Simulation summary

wurtzite AlN in #186, complex of Zr substituting for Al and Ca substituting for Al, charge -1, spin 1/2, about Cs symmetry, nucleus: Ca with 4 N at 2.19 to 2.26 Å, part of the defect, 3.23 Å from the atom with the most spin / HSE / C_Q(⁴³Ca): -1.30 MHz / asymmetry parameter η: 0.57 / Voronoi atomic spin population ρ: 0.030 electrons / spin-up minus spin-down p occupation in the atom's PAW sphere: 0.001 electrons / integrated d spin density inside the atomic PAW sphere: 0.016 electrons
α-Al2O3 in R-3c, Ca on Al's site, charge 0, spin 1/2, about C1 symmetry, nucleus: Ca with 6 O at 2.08 to 2.31 Å, part of the defect, 2.15 Å from the atom with the most spin / DD-PBE0 on HSE06 geometries / C_Q(⁴³Ca): -4.98 MHz / Voronoi atomic spin population ρ: 0.014 electrons